the reaction N(CH3)3* → CH3N(CH2)CH3* + H* on Ru(0001) by harmonic transition-state theory on r2SCAN+rVV10//rev-vdW-DF2 (remark: the same calculation in rev-vdW-DF2 missed its lab check on barriers) => 200 °C forward rate constant, log10(k/s⁻¹) 7.2, 300 °C forward rate constant, log10(k/s⁻¹) 8.2, 400 °C forward rate constant, log10(k/s⁻¹) 8.9, log10 of the site-normalized backward rate constant in s⁻¹ at unit coverages, 300 °C 3.2, log10 of the reaction probability per gas-surface collision at 300 °C 0.0
reaction MoO2(acac)2* + H* → MoO2(acac)* + Hacac* on Mo(110), Hacac: acetylacetone (enol), acac: acetylacetonate by harmonic transition-state theory on rev-vdW-DF2 (remark: this method missed its lab check on barriers; the saddle is only one stage's, and another may be higher; DFT didn't follow the whole path) => log10 of the forward reaction rate per site in s⁻¹ at unit coverages and 200 °C -5.1, log10 of the forward reaction rate per site in s⁻¹ at unit coverages and 300 °C -1.9, log10 of the forward reaction rate per site in s⁻¹ at unit coverages and 400 °C 0.4, log10 of the site-normalized backward rate constant in s⁻¹ at unit coverages, 300 °C -2.4